Simulation summary

1. 2H-tungsten diselenide (P63/mmc, No. 194), Se vacancy defect, overall spin moment 0 μB when the defect charge is 0, 1 μB when it is -1: DD-r2SCAN mass-weighted structural difference ΔQ = (Σ m_i ΔR_i²)^½ between charge states 0 and -1 2.24 amu^½ Å, largest single-atom relaxation between charge states 0 and -1 0.09 Å
2. wurtzite aluminum nitride (P63mc, No. 186), Co substitutional on Al, overall spin moment 3 μB when the defect charge is -1, 2 μB when it is -2: HSE06 hybrid DFT mass-weighted structural difference ΔQ = (Σ m_i ΔR_i²)^½ between charge states -1 and -2 1.03 amu^½ Å, largest single-atom relaxation between charge states -1 and -2 0.13 Å
3. α-Al2O3 (R-3c), C on O's site next to interstitial H, net spin 1 μB at charge -2 and 0 μB at charge -3: r2SCAN meta-GGA (remark: one charge is never the lowest (negative U); the pair isn't bound at some charges) mass-weighted structural difference ΔQ = (Σ m_i ΔR_i²)^½ between charge states -2 and -3 2.66 amu^½ Å, largest single-atom relaxation between charge states -2 and -3 0.30 Å
4. N_i near the SiO2/Si(001) interface in model 2, interface 1, 1.3 Å deep in Si, 3 bonded Si neighbours when charged +1, 3 when charged -1: HSE06 hybrid DFT (remark: one site in one model; includes a wider rearrangement of the stack; the defect moves or rebonds away from this site; this method missed its lab check; includes rebonding) mass-weighted atomic displacement on charge capture or emission, ΔQ (+1/-1) 18.2 amu^½ Å
5. zirconium silicate (I41/amd, No. 141), N substitutional on O, N↑ − N↓ equivalent to 1 μB at q = +2 and 0 μB at q = +1, higher-lying local minimum at q = +1: HSE06 hybrid DFT (remark: one charge is never the lowest (negative U); the same atoms are lower as another defect) mass-weighted structural difference ΔQ = (Σ m_i ΔR_i²)^½ between charge states +2 and +1 1.82 amu^½ Å, largest single-atom relaxation between charge states +2 and +1 0.12 Å
6. O interstitial near the amorphous Al2O3/monolayer MoS2 interface, 2.1 Å into the amorphous Al2O3 layer from interface #1, charge-+2 geometry bonded to 1 Al + 1 O, charge--2 geometry bonded to 2 Al + 1 H: HSE06+D3(BJ) (remark: one site in one model; a metastable level; includes a wider rearrangement of the stack; not converged with the cell's size; an unsure charge correction; its depth differs with its charge; this method missed its lab check; includes rebonding) mass-weighted atomic displacement on charge capture or emission, ΔQ (+2/+1) 13.8 amu^½ Å
7. silicon-I, Fe interstitial defect neighboring C on a lattice site, N↑ − N↓ equivalent to 3 μB at q = +1 and 2 μB at q = 0, higher-lying local minimum at q = 0: r2SCAN meta-GGA (remark: the pair isn't bound at some charges) mass-weighted structural difference ΔQ = (Σ m_i ΔR_i²)^½ between charge states +1 and 0 1.34 amu^½ Å, largest single-atom relaxation between charge states +1 and 0 0.08 Å
8. an As vacancy near the interface of HfO2 on Ga-terminated GaAs(001), 7.6 Å into the GaAs from interface 1, the upper cation-terminated (001) face of GaAs against HfO2, at a site bonded to 4 Ga: HSE06 hybrid DFT (remark: one site in one model; this method missed its lab check; includes rebonding) mass-weighted atomic displacement on charge capture or emission, ΔQ (+1/-1) 13.7 amu^½ Å